Calculated properties

Crystal, Symmetry, Method, Remark, Highest optical phonon frequency at Γ [cm^-1]
Fe3Co3Pd2, "P4mm, #99", EAM (force field), without LO-TO splitting, 292
CoNi2, "Cmcm, #63", PBEsol, without LO-TO splitting, 287